First-principles data

Ni2YGe3 (I4/mmm) by r²SCAN => NN Ni–Ge separation 2.32 angstrom, NN Y–Ge separation 3.05 angstrom